DFT results

When Hf2AlGa5 (Cmmm) is calculated with DFT-r2SCAN, the average volume per atom is 16.7 Å3/atom.
We ran DFT-PBEsol on Zn2HgMg2Te5 (Imm2, #44) and found that its average volume per atom is 31.3 Å3/atom.
When PdCoNiAuIn6 (Pm) is calculated with DFT-PBEsol, the average volume per atom is 18.9 Å3/atom.
When AlIn5As3PSb2 (Pm, #6) is calculated with SG4, the average volume per atom is 28.8 Å3/atom.
We ran DFT-PBEsol on IrCoFeTi3 (I4/mmm, #139) and found that its average volume per atom is 13.4 Å3/atom.
When Ga3AlMg10Ca2 (C2, #5) is calculated with DFT-PBEsol, the average volume per atom is 22.9 Å3/atom.
When Ni3Pt2Fe2 (C2/m, #12) is calculated with EAM (force field), the average volume per atom is 12.0 Å3/atom.
When Cd3Zn2Te4Se (Cm) is calculated with r2SCAN+D3(BJ)-ATM, the average volume per atom is 30.6 Å3/atom.
We ran SevenNet-0 (machine-learned potential) on TiTaMoCo (F-43m) and found that its average volume per atom is 15.1 Å3/atom.
We ran rVV10 on PtTeSe4 (P-1, #2) and found that its average volume per atom is 25.7 Å3/atom.
We ran PET-OMat-S (machine-learned potential) on Ir3Cr (Pm-3m, #221) and found that its average volume per atom is 13.9 Å3/atom.
We ran r2SCAN+rVV10 on NiMgSi (Pnma, #62) and found that its average volume per atom is 14.0 Å3/atom.
When MgLaZnIn2 (I-4m2) is calculated with DFT-PBEsol, the average volume per atom is 24.0 Å3/atom.
When Hg2Zn3Se2Te3 (Imm2, #44) is calculated with Stillinger-Weber (force field), the average volume per atom is 27.9 Å3/atom.
We ran SevenNet-0 (machine-learned potential) on Pt4Si (P4/nmm, #129) and found that its average volume per atom is 15.7 Å3/atom.
We ran DFT-r2SCAN on NbAu2Zn3 (P4/mmm) and found that its average volume per atom is 15.7 Å3/atom.